Compound  Space group  System  Functional  Result  experimental value
orthorhombic calcium orthostannate  #55  -  py-sc-fermi, on r²SCAN's energies with HSE06's band edges  Fermi level relative to the VBM at 700 K 1.47 eV; common logarithm of the number of mobile holes per cubic centimetre at 700 K 10.7  -
(001) tetragonal pentamolybdenum trisilicide surface  #140  slab: large  the study of adsorption in BEEF-vdW (on RPBE's structures)  BEEF-vdW ensemble uncertainty in the H adsorption energy 0.07 eV; BEEF-vdW ensemble uncertainty in the Cl adsorption energy 0.11 eV; BEEF-vdW ensemble uncertainty in the adsorption energy difference between H and Cl 0.09 eV  -
triclinic VHf15O32  #1  -  DFT-r2SCAN  mean atomic volume 11.1 Å3/atom  -
(10-11) ZnTi2N MAX phase surface  -  -  DFT-PBEsol  specific surface energy 2.07 J/m^2  -
LiIrSn4  I4/mcm  -  r²SCAN+rVV10  E_form -0.31 eV per atom  -
(20-21) hcp cobalt surface  -  -  DFT-r2SCAN  electron work function 4.70 eV  Co (P63/mmc): work function = 4.97 eV (photoelectric)
tetragonal Pd4YP2  #136  -  DFT-r2SCAN  ρ 8.57 g/cm³; E_compound − E_competing phases 46 meV/atom; cohesive energy 4.77 eV per atom; Fermi-level density of states 0.63 per eV per atom  -
orthorhombic Ni3V3Ta6C2  #44  -  DFT-r2SCAN  bulk elastic modulus 247 GPa  -
tetragonal CdHgS2  #122  -  DD-r²SCANH with spin-orbit coupling  E_g^dir − E_g (DD-r2SCANH) 0.00 eV  -
(101) orthorhombic PbBa3Te4 surface  #47  -  r²SCAN+rVV10  specific surface energy 0.46 J/m^2  -
rhombohedral OsSc6O12  #148  -  DFT-r2SCAN  shear elastic modulus 77 GPa; modulus of elasticity 203 GPa  -
AgCdAlTe3  Cc  -  DFT-r2SCAN  E_form -0.47 eV per atom  -
(20-21) hexagonal IrWB4 surface  #187  -  DFT-r2SCAN  specific surface energy 2.50 J/m^2  -
Pb3Fe2Te2O12  Cc  neutral Te vacancy  r²SCAN+U  total magnetic moment difference (cell with one vacancy minus perfect cell) 0.00 Bohr magnetons  -
KAg2SbS4  I-42m  -  DFT-HSE06  computed VBM–CBM gap 1.27 eV  -
HfZrCN  R3m  (10-14) surface  RPBE  E_ads(H) from RPBE 0.24 eV  -